DFT results

Within MACE-MPA-0 (machine-learned potential), Co3AgC (space group Pm-3m) is found to have a polycrystalline longitudinal sound velocity of 5.850 km s⁻¹, a transverse elastic wave velocity in the polycrystal of 3.227 km s⁻¹ and a Debye temperature from elastic constants of 481.9 K.

W3Pd (space group Pm-3n) was studied in PET-OMat-S (machine-learned potential), where its polycrystalline longitudinal sound velocity equals 4.362 km s⁻¹, its transverse elastic wave velocity in the polycrystal equals 1.708 km s⁻¹ and its Debye temperature from elastic constants equals 229.1 K.

Within DFT-HSE06, TaNbV (space group Imma) is found to have a polycrystalline longitudinal sound velocity of 5.117 km s⁻¹, a transverse elastic wave velocity in the polycrystal of 2.304 km s⁻¹ and a Debye temperature from elastic constants of 303.5 K.

ordered InAs0.25P0.25Sb0.5 (space group I-4) was studied in MACE-MPA-0 (machine-learned potential), where its polycrystalline longitudinal sound velocity equals 3.651 km s⁻¹, its transverse elastic wave velocity in the polycrystal equals 1.867 km s⁻¹ and its Debye temperature from elastic constants equals 196.7 K.

Within DFT-PBEsol, TiNbTaC3 (space group Imm2) is found to have a polycrystalline longitudinal sound velocity of 8.053 km s⁻¹, a transverse elastic wave velocity in the polycrystal of 4.854 km s⁻¹ and a Debye temperature from elastic constants of 726.5 K.

Be6S5O (space group P31m) was studied in DFT-PBEsol, where its polycrystalline longitudinal sound velocity equals 9.055 km s⁻¹, its transverse elastic wave velocity in the polycrystal equals 5.377 km s⁻¹ and its Debye temperature from elastic constants equals 759.4 K.

Within DFT-PBEsol, BeCd3Te2Se2 (space group Cmm2) is found to have a polycrystalline longitudinal sound velocity of 3.649 km s⁻¹, a transverse elastic wave velocity in the polycrystal of 1.822 km s⁻¹ and a Debye temperature from elastic constants of 201.2 K.

VMo2Mn (space group F-43m) was studied in DFT-PBEsol, where its polycrystalline longitudinal sound velocity equals 6.812 km s⁻¹, its transverse elastic wave velocity in the polycrystal equals 3.642 km s⁻¹ and its Debye temperature from elastic constants equals 509.1 K.

Within PET-OMAD-S (machine-learned potential), Ti6InPb (space group Pm-3) is found to have a polycrystalline longitudinal sound velocity of 4.542 km s⁻¹, a transverse elastic wave velocity in the polycrystal of 2.068 km s⁻¹ and a Debye temperature from elastic constants of 266.9 K.

Within DFT-PBEsol, RhCu2Al2 (space group Cm) is found to have a polycrystalline longitudinal sound velocity of 5.739 km s⁻¹, a transverse elastic wave velocity in the polycrystal of 2.854 km s⁻¹ and a Debye temperature from elastic constants of 406.5 K.

Within DFT-PBEsol, AuMnS2 (space group R-3m) is found to have a polycrystalline longitudinal sound velocity of 4.576 km s⁻¹, a transverse elastic wave velocity in the polycrystal of 2.324 km s⁻¹ and a Debye temperature from elastic constants of 304.8 K.

HfZrMoCu (space group F-43m) was studied in PET-OMat-S (machine-learned potential), where its polycrystalline longitudinal sound velocity equals 4.618 km s⁻¹, its transverse elastic wave velocity in the polycrystal equals 2.376 km s⁻¹ and its Debye temperature from elastic constants equals 303.2 K.